Simulation summary

| formula | case | functional | remark | shortest distance from the molecule's Cl to the surface's W [angstrom] | minimum Mo(molecule)–C(inhibitor) distance [angstrom] | precursor Mo height relative to the top of the undisturbed layer (highest heavy atom) [angstrom] | net QTAIM (Bader) charge of the adsorbed species [e] |
|---|---|---|---|---|---|---|---|
| bare W(110) | MoCl5 adsorbed on a full inhibitor layer of benzenethiol (bound by PhSH → C6H5* + S* + ½ H2; 2.0 per nm²), 1.48 nm² cell | r2SCAN+rVV10 | the inhibitors move aside, over an unknown barrier | 2.46 | 2.30 | 0.6 | -1.25 |